DFT results

HSE06 predicts that Ga-substituted polar orthorhombic Hf0.75Zr0.25O2 with Ga on 6.25% of cation sites and 1.56% of the O sites vacant to compensate it (0 GPa, Hf23Zr7Ga2O63 quasirandom supercell, single configuration) (remark: not checked against measurements) has a calculated bandgap energy (counting any defect levels) of 5.3 eV.
ωB97M-V//ωB97X-D3(BJ) predicts that the Zr(SH)⁺ + SH⁻ channel in the electron-impact ion-pair dissociation of gas-phase Zr(SH)2 (remark: not checked against measurements; a ground state's spin is unsure) has a minimum energy thermochemically required for the reaction at 0 K of 8.14 eV.
RPBE on rescaled rev-vdW-DF2 geometries predicts that the Si-terminated NbSi2(10-12) slab with N substituted at one Si site 0.4 Å below the surface (N moves off-site on relaxation) (remark: the same calculation in rev-vdW-DF2 missed its lab check on pure metals) has a formation energy of substitutional N at the Si site relative to NH3(g) − 3/2 H2(g) and Si(s) of 1.31 eV and a ΔE_seg (this site minus the equivalent site at 4.1 Å depth) of -2.14 eV.
ωB97M-V//ωB97X-D3(BJ) gives gaseous InMe(nPr) (name: methyl(propyl)indium) an In 5p weight in the hole orbital created by vertical ionization of 41 %, an In 5s weight in the hole orbital created by vertical ionization of 24 %, a C 2p weight in the hole orbital created by vertical ionization of 21 %, a fraction of the vertically ionized orbital outside the occupied free-atom shells of 7 % and an RMS radius of the orbital vacated by vertical ionization of 2.0 Å.